When AgCuSn(100) (space group I4/mmm, no. 139) (6.2 Å thick film) is calculated with DFT (r2SCAN) (remark: doubtful: the cells may differ in a second way, such as a distortion that only some of them made, so their differences needn't come from the stated change), the DOS within ~0.2 eV of EF is 0.386 states/eV per atom.

When W2FeB2(100) (space group Immm, no. 71) (7.9 Å thick film) is calculated with DFT (PBE), the DOS within ~0.2 eV of EF is 0.563 states/eV per atom, the spin polarisation in the vicinity of the Fermi level is -14.16 % and the largest atomic spin magnetic moment is 2.077 μ_B.